{"formula": "AgAsTeO6", "sg": "P-31c", "xc": "r²SCAN", "formation energy [eV/atom]": -1.01}
{"formula": "Ga2 Mn1 O2 Ru3 Zr6", "sg": "#44", "xc": "r²SCAN", "formation energy [eV/atom]": -1.25}
{"formula": "Cu1 Hf1 O5 Sn1", "sg": "#9", "xc": "r2SCAN+rVV10", "formation energy [eV/atom]": -2.23}
{"formula": "Ru1 Si1 Ti2", "sg": "#140", "xc": "r²SCAN", "formation energy [eV/atom]": -0.57}
{"formula": "Au1 Ca4 Sb3", "sg": "#12", "xc": "r²SCAN", "formation energy [eV/atom]": -1.07}
{"formula": "La2 O6 Pd1 Si1", "sg": "#1", "xc": "r²SCAN", "formation energy [eV/atom]": -2.92}
{"formula": "Fe4 Na1 Sb12", "sg": "#146", "xc": "r²SCAN", "formation energy [eV/atom]": 0.22}
{"formula": "N4 Si1 Sn1 Zn2", "sg": "#14", "xc": "r2SCAN+rVV10", "formation energy [eV/atom]": -0.53}
{"formula": "YCo", "sg": "R-3m", "xc": "r²SCAN", "formation energy [eV/atom]": -0.12}
{"formula": "ZrMoN", "sg": "P4/mmm", "xc": "r²SCAN", "formation energy [eV/atom]": -1.28}
{"formula": "Br1 Cl5 Mo2 O2", "sg": "#4", "xc": "r2SCAN+U+rVV10", "formation energy [eV/atom]": -1.18}
{"formula": "Cu1 Ge2 O5", "sg": "#51", "xc": "r²SCAN", "formation energy [eV/atom]": -1.49}
{"formula": "Al1 Mn4 Rh1", "sg": "#38", "xc": "r²SCAN", "formation energy [eV/atom]": -0.33}
{"formula": "Ni2 O6 Si1 Ti1", "sg": "#14", "xc": "r2SCAN+U", "formation energy [eV/atom]": -2.40}
{"formula": "Ba1 Co2 Ge1 O6", "sg": "#2", "xc": "r2SCAN+U", "formation energy [eV/atom]": -1.88}
{"formula": "As4 Hg1 Zn1", "sg": "#76", "xc": "r2SCAN+rVV10", "formation energy [eV/atom]": -0.06}
{"formula": "F1 Fr1 Mo1 O3", "sg": "#100", "xc": "r2SCAN+rVV10", "formation energy [eV/atom]": -2.46}
{"formula": "Mn4 Nb1 W1", "sg": "#216", "xc": "r²SCAN", "formation energy [eV/atom]": 0.08}
{"formula": "Ce1 Cs2 F6", "sg": "#15", "xc": "r2SCAN+rVV10", "formation energy [eV/atom]": -3.69}
{"formula": "Cd2Ru2O7", "sg": "Fd-3m", "xc": "HSE06", "formation energy [eV/atom]": -1.01}
{"formula": "Bi1 S5 Sb2", "sg": "#166", "xc": "r2SCAN+rVV10", "formation energy [eV/atom]": -0.16}
{"formula": "Ag1 Co2 Zr1", "sg": "#225", "xc": "r²SCAN", "formation energy [eV/atom]": 0.07}
{"formula": "Pd1 Te4", "sg": "#1", "xc": "r2SCAN+rVV10", "formation energy [eV/atom]": -0.16}
{"formula": "Ba2 Bi1 Br1", "sg": "#166", "xc": "r2SCAN+rVV10", "formation energy [eV/atom]": -1.70}
{"formula": "Fr2SrCdAt6", "sg": "P-3m1", "xc": "r2SCAN+rVV10", "formation energy [eV/atom]": -1.28}
{"formula": "Cu1 Mg1 O6 Sn1 V1", "sg": "#2", "xc": "r2SCAN+U", "formation energy [eV/atom]": -2.05}
{"formula": "MoGe2", "sg": "Fddd", "xc": "r²SCAN", "formation energy [eV/atom]": 0.01}
{"formula": "Tl4Bi3Sb", "sg": "P-43m", "xc": "r2SCAN+rVV10", "formation energy [eV/atom]": 0.19}
{"formula": "Ba1 Li2 O4 Si1", "sg": "#185", "xc": "HSE06", "formation energy [eV/atom]": -2.74}
{"formula": "Ag5 O4 P1", "sg": "#157", "xc": "r2SCAN+rVV10", "formation energy [eV/atom]": -0.94}
{"formula": "Au1 Cu3 Te2", "sg": "#214", "xc": "r2SCAN+rVV10", "formation energy [eV/atom]": 0.09}
{"formula": "columbite-type NiV2O6", "xc": "r2SCAN+U", "formation energy [eV/atom]": -2.10}